We ran DFT (r2SCAN) on a (101) slab of HfN3Sm2 (space group P2_1/m) (remark: on (101)) and found that its r2SCAN E_act for surface dissociation of NH3 (gas-phase initial state) is 0.00 eV.